DFT results

InP (F-43m), O on P's site at the In core of the perfect 60° dislocation, Burgers vector 1/2⟨110⟩, line along ⟨110⟩, glide plane (111), core structure: glide set, with a 5/7 ring and a single period, one defect per 16.7 Å of line by r²SCAN (remark: this method missed its lab check in Si; includes the potential of a charged line, which depends on the cell) -> segregation energy to the dislocation with E_F at VBM + 0.22 eV, sign chosen so that positive means attraction 0.75 eV, segregation energy to the dislocation with E_F at VBM + 0.89 eV, sign chosen so that positive means attraction 1.28 eV
SiC (P6₃mc), substitutional Si on the C site at the C-core 90° Shockley partial in the basal plane, 4H polytype, Burgers vector 1/3⟨1-100⟩, line along ⟨11-20⟩, glide plane (0001), core structure: glide set, with the double-period reconstruction, one defect per 12.3 Å of line by HSE06 on r2SCAN geometries (remark: the same calculation in r2SCAN missed its lab check in Si) -> segregation energy to the dislocation with E_F at VBM + 0.49 eV, sign chosen so that positive means attraction 3.55 eV, segregation energy to the dislocation with E_F at VBM + 2.91 eV, sign chosen so that positive means attraction 3.05 eV
GaSb (F4̄3m), phosphorus on the antimony sublattice at the Sb-core 30° Shockley partial dislocation, Burgers vector 1/6⟨112⟩, line along ⟨110⟩, glide plane (111), core structure: glide set, with its core atoms paired along the line, one defect per 17.3 Å of line by r²SCAN (remark: this method missed its lab check in Si) -> segregation energy to the dislocation with E_F at VBM + 0.09 eV, sign chosen so that positive means attraction 0.27 eV, segregation energy to the dislocation with E_F at VBM + 0.36 eV, sign chosen so that positive means attraction 0.27 eV
GaAs (F4̄3m), Ga substituting for As at the As-core 60° perfect dislocation, Burgers vector 1/2⟨110⟩, line along ⟨110⟩, glide plane (111), core structure: glide set, with a 5/7 ring and a single period, one defect per 16.0 Å of line by dielectric-dependent r2SCAN hybrid on r2SCAN geometries (remark: the same calculation in r2SCAN missed its lab check in Si) -> binding energy to the dislocation (positive = attractive) for a mid-gap Fermi level, charge state 0 at the core and -1 in the bulk 2.06 eV
GaP (F4̄3m), copper on the gallium sublattice at the Ga-core 30° Shockley partial dislocation, Burgers vector 1/6⟨112⟩, line along ⟨110⟩, glide plane (111), core structure: glide set, with its core atoms paired along the line, one defect per 15.4 Å of line by HSE06 on r2SCAN geometries (remark: the same calculation in r2SCAN missed its lab check in Si) -> binding energy to the dislocation (positive = attractive) for a mid-gap Fermi level, charge state 0 at the core and -2 in the bulk 0.95 eV, binding energy to the dislocation in charge state 0 (positive = attractive) 2.17 eV, binding energy to the dislocation in charge state -2 (positive = attractive) -0.09 eV
Si (Fd3̄m), substitutional Hf on the Si site at the 90° Shockley partial dislocation, Burgers vector 1/6⟨112⟩, line along ⟨110⟩, glide plane (111), core structure: glide set, with the single-period reconstruction, one defect per 15.4 Å of line by r²SCAN (remark: this method missed its lab check) -> binding energy to the dislocation in charge state 0 (positive = attractive) 1.77 eV
W (Im3̄m), Fe substituting for W at a ⟨100⟩ edge dislocation, b = ⟨100⟩, ξ ∥ ⟨011⟩, (011) glide plane, defect repeated periodically every 8.9 Å along the line by r2SCAN on PBEsol geometries (remark: this method missed its lab check; relaxed with another moment than this method's) -> defect–dislocation binding energy, positive for attraction 1.67 eV
AlN (P6₃mc), S_N at a c-type screw threading dislocation, [0001] Burgers vector, [0001] line, energetically preferred core among those found, defect–defect distance along the line 10.0 Å by HSE06 on r2SCAN geometries (remark: the same calculation in r2SCAN missed its lab check in Si) -> segregation energy to the dislocation with E_F at VBM + 1.8 eV, sign chosen so that positive means attraction 3.11 eV, segregation energy to the dislocation with E_F at VBM + 3.94 eV, sign chosen so that positive means attraction 3.28 eV